{"formula": "a-SiO2 with a surface OH coverage of 4.1 per nm²", "case": "reaction O-H* + IiPr → O* and (IiPr·H)* (IiPr = 1,3-diisopropylimidazol-2-ylidene), 1.45 nm² cell, gas at 10 Pa", "xc": "transition-state theory on optB88-vdW//r²SCAN+rVV10", "remark": "r2SCAN+rVV10 missed its lab check on sticking probabilities; no saddle was found; one patch of a glass that a learned potential made; the product can fall back, so it assumes a further step that takes 1 s; the reference surface relaxed to a lower form; the slab has a lower form", "log10(net TOF / s⁻¹) at 150 °C, without competing reactions": 4.3, "log10(net TOF / s⁻¹) at 250 °C, without competing reactions": 4.3, "log10(net TOF / s⁻¹) at 350 °C, without competing reactions": 4.2, "log10(net TOF / s⁻¹) at 450 °C, without competing reactions": 3.3}
{"formula": "bare ruthenium(0001)", "case": "reaction RuO4 → RuO3* + O* at a full inhibitor layer of benzenethiol (bound by PhSH → C6H5* + S* + ½ H2; 1.9 per nm²), less one molecule per cell,, 1.57 nm² cell, gas at 10 Pa", "xc": "transition-state theory on r²SCAN+rVV10", "remark": "not checked against measurements; a higher saddle may lie on the way; a structure isn't fully relaxed; from a constrained structure, not a true saddle; with estimated vibrations", "log10(net TOF / s⁻¹) at 150 °C, without competing reactions": 4.3, "log10(net TOF / s⁻¹) at 250 °C, without competing reactions": 4.3, "log10(net TOF / s⁻¹) at 350 °C, without competing reactions": 4.2}
{"formula": "amorphous Si3N4 with 4.3 NH2 and 4.3 NH per nm²", "case": "reaction Ru(dmbd)(CO)3 → Ru(dmbd)(CO)2* + CO (Ru(dmbd)(CO)3 = tricarbonyl(2,3-dimethylbutadiene)ruthenium) at a full inhibitor layer of acetylacetone (enol) (bound by Hacac + NH2* → C5H7O2* + NH3; 3.4 per nm²), 1.16 nm² cell, gas at 10 Pa", "xc": "transition-state theory on optB88-vdW//r²SCAN+rVV10", "remark": "not checked against measurements; a structure isn't fully relaxed; from a constrained structure, not a true saddle; its edge-sharing tetrahedra may be unusually reactive; one patch of a glass that a learned potential made; the final products' energy is unknown; the slab has a lower form; with estimated vibrations", "log10(net TOF / s⁻¹) at 150 °C, without competing reactions": -83.7, "log10(net TOF / s⁻¹) at 250 °C, without competing reactions": -67.8, "log10(net TOF / s⁻¹) at 350 °C, without competing reactions": -56.9}